Simulation summary

With r²SCAN molecular dynamics, we obtain for the recoil ejection of HfBr from the surface of hydroxylated monoclinic HfO2(001), with 7.6 bridging OH per nm², then modified (OH replaced by Br: 3.8 per nm²) (kick along the outward normal to the group HfBr as a whole with ligands that it shared with its neighbours, which has 5 Hf-O and 1 Br-Hf bonds to the surface and whose Hf lies 2.60 Å below the highest atom, 1.06 nm² cell at 0 K, one trajectory after a recoil of 11.91 eV, the departing fragment being the kicked atoms with any ligands that hung on them, less any that have broken away) (remark: may be off, as the trajectory didn't conserve energy well) a F_restore on the departing fragment, t = 253.3 fs of -0.44 eV/Å, a F_restore on the departing fragment, t = 313.3 fs of 0.54 eV/Å, a F_restore on the departing fragment, t = 368.52 fs of -1.77 eV/Å, a F_restore on the departing fragment, t = 424.74 fs of 2.08 eV/Å, a F_restore on the departing fragment, t = 499.67 fs of 1.87 eV/Å and a F_restore on the departing fragment, t = 595.02 fs of -1.85 eV/Å.

Calculations on the etch step (*Si)(*SiH)2Si• + ClF3(g) → (*Si)(*SiH)2SiF + ClF2(g) (the dangling bond taking F from ClF3) on (110) surface of silicon with every outermost atom terminated by a single hydrogen atom (1.25 nm² cell) with r²SCAN+rVV10 (remark: not checked against measurements; other bonds change too) yield an energy change on forming the adsorbed products from the separated reactants of -6.27 eV.

Calculations on the band of the Ir-O stretch of O bonded to Ir and Ru (2 modes per cell) at the reacting site after the step RuO4 → RuO3* + O* on clean Ir(111) (1.0 nm² cell) with r²SCAN+rVV10 (remark: such values missed their lab check in r2SCAN+rVV10; the product may have lower forms) yield a harmonic vibrational frequency of the band's lowest mode of 479 cm-1 and a ν̃_harm of the band's highest-wavenumber component of 490 cm-1.

With r²SCAN+rVV10, we obtain for the band of the C-C stretch of CH3 bonded to C (mixed with the N-C stretch of CH2 bonded to C and N; the lower in wavenumber of 2 such; one mode per cell) at the reacting site before the step (O)2Hf(NEtMe)2* + H2O → (O)2Hf(NEtMe)(OH)* + HNEtMe (earlier: Hf(NEtMe)4 binds at O-H and loses NEtMe as HNEtMe, then the grafted group loses NEtMe as HNEtMe to another O-H) on a-SiO2 surface at a coverage of 4.1 OH/nm² (1.5 nm² cell) (remark: not checked against measurements; one small patch, and a learned potential made the glass) an absolute IR intensity A per cell (E-field perpendicular to the surface) of 0.7 km/mol.

Calculations on a C atom (bonded to 2 H and 2 C; one of 2 alike) of intact adsorbed butanal on Mo(110), with half a layer of O in threefold hollows (2×1) (coverage 0.89 per nm²) with r²SCAN ΔSCF on r²SCAN+rVV10 geometries (remark: not checked against measurements) yield a core-level C 1s binding-energy shift (relative to C bonded to 2 H and 2 C in gaseous butanal, a mean over 2 such atoms, after adding the adsorbate-free surface's work function) of -1.56 eV, an initial-state part of the C 1s shift (relative to C bonded to 2 H and 2 C in gaseous butanal, a mean over 2 such atoms, after adding the adsorbate-free surface's work function) of 0.33 eV and a final-state (screening) part of the C 1s shift (relative to C bonded to 2 H and 2 C in gaseous butanal, a mean over 2 such atoms, after adding the adsorbate-free surface's work function) of -1.89 eV.

With r²SCAN+rVV10//rev-vdW-DF2, we obtain for the conversion of SiH4* and Br* to SiH3* and HBr* on the Si-terminated (210) facet of HfSi (unit cell with b < c < a) (remark: not checked against measurements) a reaction energy relative to isolated adsorbed species, without coadsorbate interactions of 1.48 eV.

Calculations on Al(CH3CH(CH2)CH3)3(ad) + RuCl4(ad) → Al(CH3CH(CH2)CH3)3Cl(ad) + RuCl3(ad) on RuAl(110) (Al/Ru-terminated) with harmonic transition-state theory on r²SCAN+rVV10//rev-vdW-DF2 (remark: the same calculation in rev-vdW-DF2 missed its lab check on barriers; only an estimate, as no saddle converged; the slab's lower magnetic state isn't used; further bonds break past the saddle) yield a log10 of the site-normalized forward rate constant in s⁻¹ at unit coverages, 200 °C of -7.6, a log10 of the site-normalized forward rate constant in s⁻¹ at unit coverages, 300 °C of -3.9, a log10 of the site-normalized forward rate constant in s⁻¹ at unit coverages, 400 °C of -1.3 and a log10 of the reverse rate coefficient in s⁻¹ per surface site at 300 °C, for unit coverages of the reacting species of 7.4.

Calculations on an In atom (bonded to 6 O; 3.74 Å from the defect) at an O vacancy holding two H (charge 0; as two H on metals; the missing O was bonded to 1 In and 2 Zn; nearest metals Zn at 1.9 Å, In at 2.1 Å, Zn at 2.1 Å, Zn at 2.8 Å and Zn at 3.0 Å) in non-crystalline In–Ga–Zn oxide with [In]:[Ga]:[Zn] = 5:1:6 with LAK on r²SCAN geometries (remark: such values missed their lab check, which had only other elements; a learned potential made the glass; includes a lasting rearrangement of the glass) yield a quadrupole coupling constant C_Q of ¹¹⁵In of 120 MHz.